First-principles data

| Compound | Symmetry | System | Theory | Remark | Result |
|---|---|---|---|---|---|
| Pd2Si | P-62m | - | AM05 | - | average DOS within approximately ±0.2 eV of the Fermi level 0.205 states/eV per atom |
| NbAlCa2O6 | No. 225 | - | BEEF-vdW | - | volume per atom 12 Å³/atom |
| Pt2K4Te3Se | No. 8 | -0.8% isotropic strain within the (100) plane | MACE-MPA-0 (machine-learned potential) | - | strain energy per atom 0.746 meV per atom; mean in-plane stress σ∥ (positive = tensile) -0.463 GPa |
| AuAg2Sn4 | C2/m | - | HSE06 | - | volume per atom 23 Å³/atom |
| FeMg4STe4 | No. 82 | - | mBEEF | - | net spin moment 0.4 μB per atom |
| chalcopyrite cadmium tin phosphide | - | applied [110]–[001] shear of +3.6% | LDA | doubtful: the gap is so narrow that the bands may be inverted | hole effective mass (harmonic mean over directions) 0.069 m_0 |
| NbHf2CrN4 | No. 12 | - | r²SCAN | - | net spin moment 0.3 μB per atom |
| defect chalcopyrite Al2CdTe4 | No. 82 | - | PBEsol | - | hole effective mass (harmonic mean over directions) 0.280 m_0 |
| MgPb3TeSSe2 | No. 12 | - | MACE-MPA-0 (machine-learned potential) | - | volume per atom 29 Å³/atom |
| ordered Mo0.5W0.5O3 | No. 99 | (001) biaxial strain, ε∥ = -3%, ε⊥ = 0 | PET-MAD-S 1.6 (machine-learned potential) | without LO-TO splitting | ω_max(Γ) 1119 cm⁻¹ |
| Mg4TiSnO8 | P-1 | - | rigid-ion Morse (force field) | - | G_Hill 43.78 GPa; E_VRH 119.1 GPa; polycrystalline Poisson's ratio ν (Hill average) 0.360; longitudinal wave speed cL in a polycrystal 7.281 km s⁻¹; transverse elastic wave velocity in the polycrystal 3.407 km s⁻¹; θD from elastic constants 494.4 K |
| Hf2ZrSiC4 | No. 160 | constrained to the ZrNb2SiC4 lattice | HSE06 | - | calculated energy gap 0.0 eV |
| Au5Cr | No. 65 | uniaxial strain ∥ [010]: -3.6% | AM05 | - | net spin moment 0.7 μB per atom |
| Cr2MoC | No. 63 | +1.5% [100] uniaxial strain, lateral dimensions fixed | r²SCAN | - | average DOS within approximately ±0.2 eV of the Fermi level 0.714 states/eV per atom; strain energy per atom 3.745 meV per atom; uniaxial normal stress (compression negative) 7.645 GPa |
| MnAg2MgO4 | No. 10 | - | MACE-MPA-0 (machine-learned potential) | - | G_Hill 48.08 GPa; E_VRH 127.0 GPa; polycrystalline Poisson's ratio ν (Hill average) 0.320; longitudinal wave speed cL in a polycrystal 5.508 km s⁻¹; transverse elastic wave velocity in the polycrystal 2.832 km s⁻¹; θD from elastic constants 407.6 K |
| Ga8CuMnRh6 | No. 139 | - | PBEsol | - | net spin moment 0.1 μB per atom |
| GaRh6Mo | No. 123 | - | r²SCAN+SOC | - | calculated energy gap 0.0 eV |
| IrGe4 | No. 152 | -3% isotropic strain within the (0001) plane | PBEsol | - | average DOS within approximately ±0.4 eV of the Fermi level 0.257 states/eV per atom; strain energy per atom 24.00 meV per atom; mean in-plane stress σ∥ (positive = tensile) -7.639 GPa |
| Sn4GeS4Se | No. 160 | - | r²SCAN | - | unit-cell edge length a 4.033 angstrom; unit-cell edge length c 53.46 angstrom; ρ_calc 4.991 g/cm^3; mean nearest-neighbour distance 2.715 angstrom |
| Hf5Se4 | No. 87 | - | PET-OMat-S (machine-learned potential) | - | lowest ω_opt(Γ) (< 0 if imaginary) 78.02 cm⁻¹ |
| AlBNSb | No. 156 | P = 4 GPa | r²SCAN+rVV10 | - | calculated energy gap 0.0 eV |
| AgH2OCl | No. 51 | - | HSE06+BSE | - | binding energy of the first direct exciton 0.565 eV |
| MnMgF6 | No. 225 | 90° spiral spin structure | r²SCAN | - | calculated energy gap 3.2 eV |
| V3Ni | Pm-3n | -3% uniaxial strain along [111] | vdW-DF2 | - | average DOS within approximately ±0.2 eV of the Fermi level 1.480 states/eV per atom |
| YGeTaO6 | P42nm | - | PBEsol | - | stiffness matrix element C13 130.5 GPa; stiffness matrix element C33 446.6 GPa; stiffness matrix element C44 71.38 GPa; polycrystalline Poisson's ratio ν (Hill average) 0.305; longitudinal wave speed cL in a polycrystal 6.867 km s⁻¹; transverse elastic wave velocity in the polycrystal 3.636 km s⁻¹ |
| Ba3As2Bi | No. 189 | - | rMS-RPBEl | - | me* 0.38 m_0 |
| SnZn3Cu12 | No. 123 | - | PET-OMAD-S (machine-learned potential) | - | lowest ω_opt(Γ) (< 0 if imaginary) 61.99 cm⁻¹ |
| Al2NP | No. 160 | +1.6% isotropic strain within the (10-10) plane | PBEsol+D3 | - | volume per atom 15 Å³/atom |
| Au2GeO3 | No. 9 | - | SevenNet-l3i5 (machine-learned potential) | without LO-TO splitting | ω_max(Γ) 765 cm⁻¹ |
| MoNb7 | No. 123 | -0.75% isotropic strain within the (110) plane | r²SCAN+D3(BJ) | - | average DOS within approximately ±0.2 eV of the Fermi level 1.207 states/eV per atom; strain energy per atom 1.171 meV per atom; mean in-plane stress σ∥ (positive = tensile) -1.297 GPa |
| TaZrW2C4 | P2/m | - | PET-OMAD-S (machine-learned potential) | without LO-TO splitting | ω_max(Γ) 721 cm⁻¹ |
| lapieite (NiCuSbS3) | - | -1% isotropic strain within the (001) plane | PBEsol | - | volume per atom 18 Å³/atom |